First-principles data

When a W_Hf center (site 1 of 2) in CaHf3Pd12 (P4/mmm, No. 123) (1 in 6) is calculated with r²SCAN, the density of states within about 0.4 eV of the Fermi level is 0.286 states/eV per atom.

When Li substituting for Pd (site 2 of 2) in WPd3 (I4/mmm) (6.67% Li) is calculated with LDA, the density of states within about 0.4 eV of the Fermi level is 0.692 states/eV per atom.

We ran r²SCAN on BaCo2N2 (I4/mcm, No. 140) and found that its density of states within about 0.4 eV of the Fermi level is 0.278 states/eV per atom.

We ran r²SCAN on a Sc_Ti center in TiV5Pd2 (P-4m2, No. 115) (1 in 4) and found that its density of states within about 0.4 eV of the Fermi level is 1.104 states/eV per atom.

We ran HSE06 on a Zn_Al center in Hf3RhCu2Al3 (P31m, No. 157) (1 in 9) and found that its density of states within about 0.4 eV of the Fermi level is 0.498 states/eV per atom.

When HfTa2Nb5N8 (P1, No. 1) is calculated with PBEsol, the density of states within about 0.4 eV of the Fermi level is 0.256 states/eV per atom.

We ran SCAN+rVV10 on an Al_Ni center in NbNiB2 (Pnma, No. 62) (12.5% Al) and found that its density of states within about 0.4 eV of the Fermi level is 0.346 states/eV per atom.

We ran HSE06 on Sc5NO5 (C2/m, No. 12) and found that its density of states within about 0.4 eV of the Fermi level is 0.206 states/eV per atom.